Simulation summary

transition-state theory on optB88-vdW//r2SCAN+rVV10 (no better than guessing on published processes) gives the initial uptake of bis(ethylcyclopentadienyl)ruthenium with no inhibitor on bare Ru(0001) versus amorphous Si2N2O with 1.7 NH2, 3.4 OH and 3.4 NH per nm² (gas-phase precursor at a pressure of 10 Pa) (remark: r2SCAN+rVV10 missed its lab check on sticking probabilities; first steps on ideal surfaces, not a film's selectivity; one patch of a glass that a learned potential made; the slab has a lower form; this approach missed its lab check on selectivity; uptake on Ru(0001) may be too high; uptake on Si2N2O may be too high) a log10 of the ratio of the uptake rate on Ru(0001) to that on Si2N2O at 150 °C of 20.8, a log10 of the ratio of the uptake rate on Ru(0001) to that on Si2N2O at 250 °C of 16.7 and a log10 of the ratio of the uptake rate on Ru(0001) to that on Si2N2O at 350 °C of 14.0.